clean silicon (001) 2×1 surface under an equibiaxial in-plane strain of −3.0%, reaction SiH2Cl2(g) → SiH2Cl* + Cl* (dissociative adsorption; the two halves go to the two atoms of one dimer) at whichever two nearby dimer atoms give the lowest path (bare Si and bare Si), surface cell area 2.22 nm² by r2SCAN+rVV10 => formed Si-Si bond length in the final state (FS) 2.34 Å, Cl-Si internuclear distance across the new bond in the optimized product structure 2.08 Å